Simulation summary

1. MgCoF6 (R-3), element: Co: r2SCAN+U+V (U and V by linear response) largest moment of an atom by r2SCAN+U+V 0.97 μB
2. Sr2MnIF5 (C2/m), element: Mn: r2SCAN+U+V (U and V by linear response) largest moment of an atom by r2SCAN+U+V 4.17 μB
3. CrF2 (I4/mcm), element: Cr: r2SCAN+U+V (U and V by linear response) largest moment of an atom by r2SCAN+U+V 3.00 μB
4. K3FeBrF5 (P4/m), element: Fe: r2SCAN+U+V (U and V by linear response) largest moment of an atom by r2SCAN+U+V 3.94 μB
5. MoCl2 (C2/m), element: Mo: r2SCAN+U+V (U and V by linear response) largest moment of an atom by r2SCAN+U+V 2.59 μB
6. NaTiF4 (P21/c), element: Ti: r2SCAN+U+V (U and V by linear response) largest moment of an atom by r2SCAN+U+V 0.70 μB
7. Co2(PO4)F (I41/amd), element: Co: r2SCAN+U+V (U and V by linear response) largest moment of an atom by r2SCAN+U+V 2.67 μB
8. TlCoCl3 (Pnma), element: Co: r2SCAN+U+V (U and V by linear response) largest moment of an atom by r2SCAN+U+V 2.73 μB
9. KMo2F7 (Fm-3m), element: Mo: r2SCAN+U+V (U and V by linear response) largest moment of an atom by r2SCAN+U+V 1.75 μB
10. FeTiO3 (P-1), element: Fe: r2SCAN+U+V (U and V by linear response) largest moment of an atom by r2SCAN+U+V 3.46 μB
11. Cs3Fe2Cl9 (P-3m1), element: Fe: r2SCAN+U+V (U and V by linear response) largest moment of an atom by r2SCAN+U+V 4.04 μB
12. LuVO3 perovskite, element: V: r2SCAN+U+V (U and V by linear response) largest moment of an atom by r2SCAN+U+V 1.56 μB